DFT results

compound; space group; case; functional; remark; result
Ge4 Hf2 Ni4 Ti1; Immm; neutral hafnium monovacancy (V_Hf), 33-atom cell; r²SCAN; -; D(E) averaged from about 0.4 eV below to about 0.4 eV above E_F 0.512 states/eV per atom
Co1 Ni2 Pt1; P4mm; -; PBEsol; -; "D(E) averaged from about 0.4 eV below to about 0.4 eV above E_F 1.338 states/eV per atom; spin polarisation in the vicinity of the Fermi level -54.04 %; maximum spin magnetic moment on a single atom 1.802 μB"
Bi2Te3-type In2Te3; R-3m; indium-site yttrium (Y_In), 1 in 14; r²SCAN-L; doubtful: the cells may differ in a second way, such as a distortion that only some of them made, so their differences needn't come from the stated change; D(E) averaged from about 0.4 eV below to about 0.4 eV above E_F 0.185 states/eV per atom
Mo1 Re1 S8 Sn2; P-6m2; -; rVV10; -; D(E) averaged from about 0.4 eV below to about 0.4 eV above E_F 0.274 states/eV per atom
Ti2BN; Cmcm; neutral N vacancy, 32-atom cell; HSE12; -; D(E) averaged from about 0.4 eV below to about 0.4 eV above E_F 0.250 states/eV per atom
Al6 Au1 Ba1; P4/mmm; neutral barium antisite on the aluminum site (Ba_Al) (5-fold site), 32-atom cell; PBEsol; -; D(E) averaged from about 0.4 eV below to about 0.4 eV above E_F 0.320 states/eV per atom
Pt3Cu5; Cmmm; neutral Pt vacancy (next to 10 Cu and 2 Pt), 32-atom cell; r²SCAN; -; D(E) averaged from about 0.4 eV below to about 0.4 eV above E_F 0.601 states/eV per atom
Al1 Ga4 P1 Sb4; R3m; gallium-site cadmium (Cd_Ga) (site 3 of 4), 1 in 12; N12; -; D(E) averaged from about 0.4 eV below to about 0.4 eV above E_F 0.152 states/eV per atom
La2 O2 Sn3 Y4; I4/mmm; -; r²SCAN+D3(BJ)-ATM; doubtful: the average over energy may be far from the value at the Fermi level itself, and can even change the other way; D(E) averaged from about 0.4 eV below to about 0.4 eV above E_F 0.518 states/eV per atom
La1 Nb1 Si3; P63/mmc; -; LDA; -; D(E) averaged from about 0.4 eV below to about 0.4 eV above E_F 0.439 states/eV per atom
Nb2 S3; C2/m; -; LDA; -; D(E) averaged from about 0.4 eV below to about 0.4 eV above E_F 0.422 states/eV per atom
Co5 Ni1 Pd2; R3m; cobalt-site copper (Cu_Co) (site 4 of 5), 20% Cu; LDA; -; "D(E) averaged from about 0.4 eV below to about 0.4 eV above E_F 1.186 states/eV per atom; spin polarisation in the vicinity of the Fermi level -60.68 %; total spin moment per cell 7.775 μB; maximum spin magnetic moment on a single atom 1.673 μB"